Simulation summary

ZrHf2S2Se4 in C2/m, biaxially strained by -3% in the (001) plane / PET-OMat-S+D3(BJ) (machine-learned potential) / lowest optical-branch frequency at the BZ center (negative for an imaginary mode) 57.92 cm⁻¹
diamond (C), uniaxial [111] strain of +2.4%, laterally clamped / r2SCAN meta-GGA / lowest optical-branch frequency at the BZ center (negative for an imaginary mode) 1249 cm⁻¹ / average high-frequency dielectric constant 5.838 / long-wavelength index of refraction (isotropic average) 2.416 / signed birefringence (n_ε − n_ω) 0.070; vs expt.: unstrained C (diamond, Fd-3m): electronic permittivity 5.5 (300 K), refractive index 2.42 (at 514.5 nm); unstrained C (graphite, P63/mmc): size of the birefringence 0.5 (single crystal)
SnAu in P21/m / r2SCAN meta-GGA / lowest optical-branch frequency at the BZ center (negative for an imaginary mode) 32.58 cm⁻¹
Hg2AgBS4 in I-4 / GGA-PBEsol / lowest optical-branch frequency at the BZ center (negative for an imaginary mode) 22.96 cm⁻¹
ThOHI in R-3m / r2SCAN+D4 / lowest optical-branch frequency at the BZ center (negative for an imaginary mode) 48.36 cm⁻¹ / average high-frequency dielectric constant 5.178 / long-wavelength index of refraction (isotropic average) 2.276 / signed birefringence (n_ε − n_ω) -0.155
Pt4CoFeTa2 in Cmmm, keeping the Ta2FeCoNi4 lattice / PET-OMat-S (machine-learned potential) / lowest optical-branch frequency at the BZ center (negative for an imaginary mode) 79.12 cm⁻¹
rhombohedral Bi in R-3m, +1.6% biaxial strain in the (11-20) plane / DFT-LDA / lowest optical-branch frequency at the BZ center (negative for an imaginary mode) 65.57 cm⁻¹
BeO in P42/mnm / DFT-LDA / lowest optical-branch frequency at the BZ center (negative for an imaginary mode) 181.3 cm⁻¹ / average high-frequency dielectric constant 3.018 / long-wavelength index of refraction (isotropic average) 1.737 / signed birefringence (n_ε − n_ω) -0.015; vs expt.: BeO (bromellite (wurtzite type), P63mc): refractive index 1.719 (at 589 nm); BeO (bromellite, P63mc): size of the birefringence 0.015 (at 589 nm); BeO (wurtzite, P63mc): electronic permittivity 3
GaMnGe in P4/nmm, strained +0.75% in shear between [110] and [001] / r2SCAN meta-GGA / lowest optical-branch frequency at the BZ center (negative for an imaginary mode) 92.41 cm⁻¹
In4AlAs3Sb2 in R3m, +1.5% biaxial strain in the (0001) plane, other dimensions held / GGA-PBEsol / lowest optical-branch frequency at the BZ center (negative for an imaginary mode) 27.48 cm⁻¹
GaAuCs2H6 in Cm / GGA-PBEsol / lowest optical-branch frequency at the BZ center (negative for an imaginary mode) 29.60 cm⁻¹
ordered PbSi0.25Ge0.75 in P3m1, (10-10) in-plane biaxial strain of -2.25%, no out-of-plane cell relaxation / GGA-PBEsol / lowest optical-branch frequency at the BZ center (negative for an imaginary mode) 16.97 cm⁻¹
hexagonal MgB2, strained +4.5% in shear between [1-100] and [11-20] / r2SCAN meta-GGA / lowest optical-branch frequency at the BZ center (negative for an imaginary mode) 323.5 cm⁻¹
BaAs3 in C2/m / PET-MAD-S 1.6 (machine-learned potential) / lowest optical-branch frequency at the BZ center (negative for an imaginary mode) 49.36 cm⁻¹
ordered Si0.5Ge0.5 in P3m1 / MACE-MPA-0 (machine-learned potential) / lowest optical-branch frequency at the BZ center (negative for an imaginary mode) 70.90 cm⁻¹
CdSrBaP2 in Cmc21 / r2SCAN meta-GGA / lowest optical-branch frequency at the BZ center (negative for an imaginary mode) 66.44 cm⁻¹
Al4CO4 in Cmc21, -0.5% biaxial strain in the (001) plane / GGA-PBEsol / lowest optical-branch frequency at the BZ center (negative for an imaginary mode) 149.5 cm⁻¹ / average high-frequency dielectric constant 3.356 / long-wavelength index of refraction (isotropic average) 1.832; vs expt.: unstrained Al4CO4 (orthorhombic): refractive index 2.01 (at 589 nm, greatest principal value)
ordered Zr0.5Ti0.5NiGe2 in P4mm / GGA-PBEsol / lowest optical-branch frequency at the BZ center (negative for an imaginary mode) 96.39 cm⁻¹
ZrIn3Sc3Se8 in R-3m / GGA-PBEsol / lowest optical-branch frequency at the BZ center (negative for an imaginary mode) 36.16 cm⁻¹
ordered Sn0.5Ge0.5 in P-3m1, at 4 GPa / GGA-PBEsol / lowest optical-branch frequency at the BZ center (negative for an imaginary mode) 20.36 cm⁻¹
HfZr2VN4 in Pmmm / SevenNet-l3i5 (machine-learned potential) / lowest optical-branch frequency at the BZ center (negative for an imaginary mode) 82.86 cm⁻¹
ZnSeF in C2, (001) in-plane biaxial strain of +2.4%, no out-of-plane cell relaxation / r2SCAN meta-GGA / lowest optical-branch frequency at the BZ center (negative for an imaginary mode) 67.58 cm⁻¹
PbSrS2O8 in P-3m1 / r2SCAN meta-GGA / lowest optical-branch frequency at the BZ center (negative for an imaginary mode) -71.18 cm⁻¹
CuTiHf in P4/mmm / GGA-PBEsol / lowest optical-branch frequency at the BZ center (negative for an imaginary mode) 72.24 cm⁻¹ / basal-plane ρ_e-ph at 300 K 36.70 micro-ohm cm / ρ_c (phonon-limited, 300 K) 54.67 micro-ohm cm / λ_e-ph 0.382 / mean free path of electrons at 300 K 5.310 nm